DFT results

Ti-doped 4H-SiC (P6₃mc, 1.56% of Si sites substituted, 7.6×10²⁰ cm⁻³), neutral dopant in a periodic supercell, quasi-cubic site with 4 C neighbors, undoped r2SCAN lattice parameters, 3m site symmetry, without SOC | TASK on r²SCAN geometries (remark: not checked against measurements; another form is close in energy, and other methods may prefer it) | number of free carriers per dopant atom in the host bands: 0.00
a-GaZnO (Ga:Zn = 2:1), O atom (bonded to 2 Ga and 1 Zn; 3.58 Å from the defect) at an O vacancy (charge +2; the missing O was bonded to 2 Ga and 1 Zn; nearest metals Zn at 2.6 Å, Zn at 3.0 Å, Ga at 3.1 Å, Ga at 3.2 Å and Ga at 3.6 Å) | r2SCAN (remark: such values missed their lab check; a learned potential made the glass) | ¹⁷O quadrupole coupling C_Q (eQV_zz/h): 5.71 MHz | η (EFG): 0.08
a Ga vacancy near the interface of Al2O3 on In0.5Ga0.5As(110), 5.0 Å into the In0.5Ga0.5As from interface 1, the upper (110) face of In0.5Ga0.5As against Al2O3, at a site bonded to 4 As | HSE06 (remark: one site in one model; one charge is only metastable; the defect moves or rebonds away from this site; not converged with the cell's size; this method missed its lab check; includes rebonding) | trap energy ET − Ev in In0.5Ga0.5As band-edge reference, vertical transition 0 → -1: 1.11 eV | reorganisation energy released in charge state -1 after vertical charge transition from 0: 0.46 eV | trap energy ET − Ev in In0.5Ga0.5As band-edge reference, vertical transition -1 → 0: -0.18 eV | reorganisation energy released in charge state 0 after vertical charge transition from -1: 0.83 eV | configuration coordinate displacement ΔQ for the 0/-1 transition: 33.3 amu^½ Å
H2PO4⁻ attack on a Sn(OH)3-OSn(OH)3 cluster representing SnO2 with Sn–O bond rupture in aqueous medium, 3 added explicit waters, c(etchant) = 1 mol/L, via initial addition of the new group to the metal | ωB97M-V/SMD//B3LYP-D4 (remark: this method missed its lab check; no saddle was found, so a constrained structure stands in for it; includes the metal's uptake of water; the metal may hold too few waters; forms with a further bridge, which can be much lower, were left out) | G_rel(TS2) at 25 °C (Sn–O bond rupture, isolated reactants = 0): -83.9 kJ/mol
CdTe, F–vacancy defect pair (F_Te–V_Cd), charge +1, Cs symmetry, local vibrational mode: the highest of 2 found about its light atoms, an asymmetric Cd-F-Cd stretch | RPBE at r²SCAN's lattice (remark: the structure may be metastable in r2SCAN) | harmonic wavenumber for a supercell of 64 lattice sites with single-k-point sampling: 298 cm-1
amorphous In-Zn oxide (In:Zn = 1:2), Zn atom (bonded to 4 O; 3.36 Å from the defect) at interstitial H (charge -1; as H on metal; nearest metals In at 1.9 Å, Zn at 2.0 Å, In at 2.2 Å, In at 3.2 Å and In at 3.2 Å) | LAK on r²SCAN geometries (remark: such values missed their lab check; a learned potential made the glass; usually not the lowest form at this charge) | nuclear quadrupole coupling constant C_Q of ⁶⁷Zn: -25.6 MHz
a-GaZnO (Ga:Zn = 1:1), Ga atom (bonded to 4 O; 2.77 Å from the defect) at interstitial H (charge -1; as a hydroxyl; nearest metals Zn at 2.3 Å, Zn at 2.5 Å, Zn at 2.6 Å, Zn at 2.6 Å and Ga at 2.8 Å) | HSE06 on r²SCAN geometries (remark: such values missed their lab check; a learned potential made the glass; metals trap two of the electrons; the sign means little, as η is near 1) | NQCC C_Q for Ga-71: -8.9 MHz
bare cubic TaN(100), distorted, surface Ta atom (bonded to 5 N, and to N of the adsorbate; 0.5 Å below the adsorbate-free surface's top heavy atom; one of 2 alike) beside intact adsorbed Sn(NMe2)4, coverage 0.65 per nm² | PBEsol ΔSCF on r²SCAN+rVV10 geometries (remark: its lab check passed, but had no case like this; the thin slab distorts; the surface is metastable, as it has a lower form; the slab is probably too thin, so it may be 0.4 eV off; its calibration, in a metal, may not carry over; at best metastable, as a reacted form is lower) | Ta 4f7/2 core-level binding energy (CLBE, Fermi-level reference, aligned to one measured peak): 23.71 eV
AlN, Mg–Y defect pair (Mg_Al–Y_Al), charge 0, spin 1/2, about Cs symmetry, nucleus: Al with 4 N at 1.85 to 1.88 Å, 1.87 Å from the atom with the most spin, mean of 2 alike | PBEsol on HSE06 geometries (remark: the isotropic part lacks core polarization) | isotropic ²⁷Al HFCC: -17.2 MHz | ²⁷Al dipolar hyperfine coupling b (A∥ = a_iso + 2b): 0.44 MHz
F/Au(100) with 0.7 F atoms nm⁻² adsorbed on the originally clean surface, removal of one surface atom as AuF(g), simulation cell with a 1.34 nm² cross-section parallel to the surface | rev-vdW-DF2//r²SCAN+rVV10 (remark: not checked against measurements; an upper bound) | minimum removal energy over the sites sampled, any ligands coming from the surface: 3.60 eV
Ni solute at the Σ5(310)[001] STGB in fcc Al, solute at its minimum-energy site, area per solute 1.01 nm² | r2SCAN (remark: may depend on the cell's size) | nearest Al neighbor distance of the Ni solute: 2.38 Å | Bader charge on the Ni solute atom: -3.89 e | site volume of the Ni solute from Voronoi tessellation: 12.2 Å3
bare Ta(110) surface, ordered monolayer of the phosphonic acid C11H26NO3P (R-PO(OH)2 → RPO3H* + ½ H2, R = 11-aminoundecyl), molecules packed at 5.21 per nm², 2 to a cell | r²SCAN+rVV10 on rev-vdW-DF2 geometries (remark: this kind of calculation missed its lab check; such changes were mostly too negative) | work function shift ΔΦ on coating: -3.31 eV